compound & symmetry & theory & remark & net spin moment [μB/atom] \\
\hline
α-Mg$_3$N$_2$ & - & r²SCAN+rVV10 & - & 0.00 \\
MnMoN$_2$ & P6$_3$/mmc & r²SCAN & - & 0.00 \\
NiSn$_2$Sr & Cmcm & r²SCAN & - & 0.00 \\
AlO$_3$Pr & R$\bar{3}$c & r²SCAN & 4f moments left out & 0.00 \\
BaS2 & C2/c & HSEsol & - & 0.00 \\
Fe$_{13}$O$_{15}$ & P$\bar{1}$ & r²SCAN+U & - & 0.00 \\
Au$_3$SbSr$_2$ & Imm2 & r²SCAN & - & 0.00 \\
Au$_3$O$_{19}$Ta$_7$ & P6$_3$/m & r²SCAN+rVV10 & - & 0.00 \\